HSE06 predicts that a (010)-oriented surface of Ni7Al3 (space group C2/m, No. 12) (thickness t = 3.6 Å) has an electron work function of 4.6 eV.
PET-OMat-S (machine-learned potential) gives Fe8CoPt5Ni2 (space group C2/m, No. 12) (intermediate pair) a pair binding energy (negative = bound) of -0.037 eV.